Computed values

intermediate in the aqueous cleavage of the Si-Cl bond of Si(OSiH3)3-Cl (a cluster model of SiO2 with leftover Cl) by acid hydrolysis with H3O⁺, 3 further explicit waters, etchant at 1 mol/L, associative path; at this point: adduct by ωB97M-V/SMD//B3LYP-D4 → Si-Cl Wiberg bond order (bond to the leaving group) 0.55, intrinsic atomic orbital charge on the central Si 1.79 e, intrinsic atomic orbital charge on the leaving Cl -0.50 e
the second transition state in the aqueous cleavage of the Si-Cl bond of Si(OSiH3)2(OH)-Cl (a cluster model of SiO2 with leftover Cl) by water (helped by HF), 3 further explicit waters, etchant at 1 mol/L, associative path; at this point: Si-Cl breaks and H transfer by ωB97M-V/SMD//B3LYP-D4 → Si-Cl Wiberg bond order (bond to the leaving group) 0.32, intrinsic atomic orbital charge on the central Si 1.85 e, intrinsic atomic orbital charge on the leaving Cl -0.66 e
first transition state in the aqueous cleavage of the Si-Cl bond of Si(OSiH3)3-Cl (a cluster model of SiO2 with leftover Cl) by F⁻, 3 further explicit waters, etchant at 1 mol/L, associative path; at this point: Si-F forms by ωB97M-V/SMD//B3LYP-D4 → Si-Cl Wiberg bond order (bond to the leaving group) 0.75, intrinsic atomic orbital charge on the central Si 1.77 e, intrinsic atomic orbital charge on the leaving Cl -0.44 e, Si-F Wiberg bond order (forming bond) 0.14
intermediate in the aqueous cleavage of the Si-Cl bond of SiCl(OH)2-Cl by HF2⁻, 3 further explicit waters, etchant at 1 mol/L, associative path; at this point: adduct by ωB97M-V/SMD//B3LYP-D4 → Si-Cl Wiberg bond order (bond to the leaving group) 0.53, intrinsic atomic orbital charge on the central Si 1.72 e, intrinsic atomic orbital charge on the leaving Cl -0.54 e, Si-F Wiberg bond order (new bond) 0.59
first transition state in the aqueous cleavage of the Si-Cl bond of SiCl3-Cl by acid hydrolysis with H3O⁺, 3 further explicit waters, etchant at 1 mol/L, associative path; at this point: Si-O forms by ωB97M-V/SMD//B3LYP-D4 → Si-Cl Wiberg bond order (bond to the leaving group) 0.86, intrinsic atomic orbital charge on the central Si 1.19 e, intrinsic atomic orbital charge on the leaving Cl -0.32 e, Si-O Wiberg bond order (forming bond) 0.23
intermediate in the aqueous cleavage of the Si-Cl bond of SiCl2(OH)-Cl by HF, 3 further explicit waters, etchant at 1 mol/L, associative path; at this point: adduct by ωB97M-V/SMD//B3LYP-D4 → Si-Cl Wiberg bond order (bond to the leaving group) 0.59, intrinsic atomic orbital charge on the central Si 1.48 e, intrinsic atomic orbital charge on the leaving Cl -0.53 e, Si-F Wiberg bond order (new bond) 0.49
the fourth transition state in the aqueous cleavage of the Si-Cl bond of SiCl3-Cl by water (helped by HF), 3 further explicit waters, etchant at 1 mol/L, associative path; at this point: Si-Cl breaks by ωB97M-V/SMD//B3LYP-D4 → Si-Cl Wiberg bond order (bond to the leaving group) 0.41, intrinsic atomic orbital charge on the central Si 1.31 e, intrinsic atomic orbital charge on the leaving Cl -0.59 e
intermediate in the aqueous cleavage of the Si-Cl bond of SiCl3-Cl by F⁻, 3 further explicit waters, etchant at 1 mol/L, associative path; at this point: adduct by ωB97M-V/SMD//B3LYP-D4 → Si-Cl Wiberg bond order (bond to the leaving group) 0.80, intrinsic atomic orbital charge on the central Si 1.29 e, intrinsic atomic orbital charge on the leaving Cl -0.38 e, Si-F Wiberg bond order (new bond) 0.49